* gas-phase formation of BHCl2 and SiHCl3 from BCl3 and SiH2Cl2 via ligand exchange: transition-state theory with Eckart tunneling on PBE0-D3(BJ)//ωB97X-D3(BJ) (remark: not checked against measurements) log10 of the high-pressure-limit rate constant (cm³ molecule⁻¹ s⁻¹) at 100 °C -25.9, log10 of the high-pressure-limit rate constant (cm³ molecule⁻¹ s⁻¹) at 200 °C -23.5, log10 of the high-pressure-limit rate constant (cm³ molecule⁻¹ s⁻¹) at 300 °C -22.0, log10 of the high-pressure-limit rate constant (cm³ molecule⁻¹ s⁻¹) at 400 °C -20.8
* 6-atom Ru cluster on CH3-terminated Si(111), with one CH3 per top-layer Si atom, lowest-energy geometry found, no chemical reaction with the support: rev-vdW-DF2 (remark: the same calculation in r2SCAN+rVV10 missed its lab check) energy per atom relative to the bulk metal 3.12 eV, per-atom atomization energy of the supported cluster, to free atoms and the bare surface 4.04 eV
* SiH2Cl on Si-terminated CoSi2(111) with a preadsorbed CH2CHCH2 density of 6.3 × 10¹⁴ cm⁻², surface cell area 1.12 nm²: r²SCAN+rVV10//rev-vdW-DF2 (remark: the same calculation in rev-vdW-DF2 missed its lab check on clean surfaces; the surface itself rearranges; the layer rearranges into a higher form than its reference, and a lower one may exist; the search may have missed a lower arrangement of the layer) formation energy relative to SiH4(g), HCl(g) and H2(g) -0.34 eV, change in adsorbate binding energy from the clean surface (positive = weakened, negative = strengthened) 1.56 eV
* bare Ru(0001) slab, reaction [C2H5O]* + Hf(NMe2)4 → NMe2* + [C2H5O]Hf(NMe2)3 (Hf(NMe2)4 = tetrakis(dimethylamido)hafnium) at a full inhibitor layer of ethanol (bound by EtOH → C2H5O* + ½ H2; 5.7 per nm²), 1.57 nm² supercell: rev-vdW-DF2//r²SCAN+rVV10 (remark: not checked against measurements; from a constrained structure, not a true saddle; the top may be a constrained point on the way into the layer) ΔE_TS (vs. separated reactants) 1.43 eV
* wurtzite BeO, interstitial phosphorus (P_i), under the most favourable growth conditions for the dopant, Δμ_P = 0 eV relative to the elemental phase: r²SCAN with HSE06 band edges (remark: a lower state may be missing; not checked against measurements) formation energy (charge +1, Fermi level at VBM) 7.13 eV, formation energy (charge 0, Fermi level at VBM) 11.41 eV, formation energy (charge -1, Fermi level at VBM) 17.20 eV, midgap formation energy 11.41 eV
* In-Ga-Zn oxide (amorphous, 1:1:4 metal atomic ratio), Ga atom (with a share of the trapped electrons; neighbours O at 1.86, 1.88 and 1.93 Å; nearest metal Zn at 2.65 Å; 1.47 Å from the defect) at an O vacancy (charge 0; the missing O was bonded to 1 Ga and 2 Zn; nearest metals Ga at 1.5 Å, Zn at 1.7 Å, Zn at 1.7 Å, Zn at 3.4 Å and Zn at 3.4 Å): r2SCAN (remark: such values missed their lab check; a learned potential made the glass) ⁷¹Ga quadrupole coupling C_Q (eQV_zz/h) -11.8 MHz, quadrupolar asymmetry 0.75
* 2H-WS2, iodine substituting for sulfur (I_S): HSE06 (remark: this method missed its lab check on levels) free-to-bound emission linewidth at 300 K (hole capture in charge state 0) 0.19 eV
* gaseous TaF5(NHMe2), name: (dimethylamine)pentafluorotantalum: ωB97M-V without VV10//ωB97X-D3(BJ) electric dipole moment 5.40 D
* gaseous GaPhCl2: PBE0-D3(BJ) d(Ga-C), centre to ligand 1.916 Å, d(Ga-Cl), centre to ligand 2.128 Å, IAO net atomic charge on the central gallium atom 0.83 e, QTAIM atomic charge q(Ga) at the central atom 1.49 e
* gaseous MoOF⁺, cation of: fluorooxomolybdenum: ωB97M-V//ωB97X-D3(BJ) ground state multiplicity M 3
* β-Si3N4, silver substituting for silicon (Ag_Si), net magnetization 4 μB (q = +1), 3 μB (q = 0): r2SCAN (remark: the spin is unsure; one charge would lose its carrier to a band; from an extrapolated curve; such values missed their lab check) lattice relaxation energy in charge state +1, starting from the relaxed structure of charge state 0 0.28 eV, Huang–Rhys factor S for relaxation in charge state +1 from the geometry of charge state 0 4.8
* 4H-SiC, fluorine-vacancy pair (F_C–V_C), 4H polytype, charge +2, spin 1/2, on the quasi-cubic site of C and the quasi-cubic site of C, about C1 symmetry, nucleus: F with 2 Si at 1.88 to 1.90 Å, part of the defect, 3.73 Å from the atom with the most spin: HSE06 local spin population from Voronoi analysis -0.004 electrons
* non-crystalline HfO2, reaction Hf-O + H2O → Hf-OH + H-O of one molecule with one Hf-O bond, at the bond giving the lowest saddle point located: PBE0-D3(BJ) on r²SCAN+rVV10 geometries (remark: barely checked against measurements; a learned potential made the glass; probably about 0.2 eV too low, to judge by coupled cluster on molecules; the search is unsure in glasses with a metal; the molecule may have easier ways to react; the attacked bond doesn't fully break) E_a (from the molecule's lowest state next to the bond) 0.20 eV
* fcc Au, r2SCAN-optimized geometry: LAK + Boltzmann transport with a constant mean free path (remark: the same calculation in r2SCAN missed its lab check) apparent charge-carrier density from the modulus of the mean Hall constant at 295 K 8.41 ×10²² cm⁻³, 295 K Hall mobility per nm of MFP 0.872 cm² V⁻¹ s⁻¹
* CHCHCC(ads) → CCHCC(ads) + H(ads) on CoAl(110) with mixed Al/Co termination: rev-vdW-DF2 length of the breaking C-H bond in the transition state 1.60 Å, magnitude of the TS imaginary frequency with the slab atoms held fixed 690 1/cm, net charge on the adsorbate at the saddle point (Bader partitioning) -1.66 e, change in forward activation energy on including zero-point energy -0.16 eV
* MgO (space group Fm-3m), migration of the N_O–V_O pair, path: the lowest for long-range travel, charge +1: r2SCAN (remark: a rival form or path lies close; not checked against measurements) migration energy E_m at ΔV/V_0 = -1.5% (hydrostatic) 2.638 eV, migration energy E_m at ΔV/V_0 = +1.5% (hydrostatic) 2.532 eV, activation energy for migration in the most favorable orientation, (001) biaxial strain of -2% 2.628 eV, activation energy for migration in the most favorable orientation, (001) biaxial strain of +2% 2.390 eV, activation energy for migration in the most favorable orientation, uniaxially stressed along [110] to -1% strain 2.529 eV, activation energy for migration in the most favorable orientation, uniaxially stressed along [110] to +1% strain 2.405 eV
* amorphous indium-gallium oxide (1:1 In:Ga), O atom (bonded to 2 In and 1 Ga at 1.81 to 2.14 Å), melt-quench model no. 2, without defects: r2SCAN (remark: such values missed their lab check; a learned potential made the glass) ¹⁷O quadrupolar coupling constant C_Q 5.23 MHz, quadrupolar asymmetry 0.40
* gas-phase ion-pair formation e⁻ + Te(OH)(OMe) → Te(OMe)⁺ + OH⁻ + e⁻: B2GP-PLYP-D3(BJ)//ωB97X-D3(BJ) (remark: not checked against measurements) thermodynamic threshold (T = 0 K) 9.31 eV
* one Cr atom on free-standing monolayer 1H-MoS2 with Re in place of one Mo: HSE06+rVV10 on r²SCAN+rVV10 geometries (remark: not checked against measurements; the top is a crossing of two electronic states; assumes that the spin changes freely) permeation barrier across the sheet, referenced to the landing site 2.43 eV
* gas-phase electron-impact dissociative ionization NbO(OH)3 + e⁻ → OH⁺ + NbO(OH)2 + 2e⁻: r²SCAN-D4//ωB97X-D3(BJ) (remark: not checked against measurements) thermodynamic threshold (T = 0 K) 18.08 eV
* TaN (space group P-6m2), free-standing 0.76 nm thick (10-10) film, 6 atomic layers, unlike faces with the top one Ta-terminated, 300 K, current along [0001]: r2SCAN (remark: not checked against measurements) width-normalised Sharvin conductance G_Sh/W 4.10 G₀/nm, ballistic conductance normalised to cross-sectional area 0.416 ×10¹⁵ S/m², specific ballistic conductance (G/A) divided by its bulk value 17.6, conductivity ratio σ/σ_bulk assuming equal, constant relaxation times 20.4
* RhCl(CO)* dissociation into RhCl* and CO* on I-precovered Rh(111) (4.0 I/nm²), surface cell area 1.01 nm²: rev-vdW-DF2 (remark: the barrier may be too high, as the path starts above the reactants' lowest state; the saddle has no imaginary mode on a rigid slab) length of the breaking Rh-O bond in the transition state 2.64 Å, net charge on the adsorbate at the saddle point (Bader partitioning) -0.60 e, change in forward activation energy on including zero-point energy -0.03 eV
* polar orthorhombic (Pca21) Hf0.5Zr0.5O2 with Ca on 6.25% of the cation sites and compensating vacancies on 3.12% of the O sites, (001) film at -2% biaxial strain, one quasi-random Hf15Zr15Ca2O62 cell: HSE06 on r²SCAN+rVV10 geometries (remark: not checked against measurements) theoretical bandgap (counting any defect levels) 5.17 eV
* Hf (space group P6_3/mmc), 1/3[2-1-10](0001) slip: RPBE on r²SCAN geometries (remark: not checked against measurements) unstable SFE with out-of-plane relaxation only 572 mJ/m²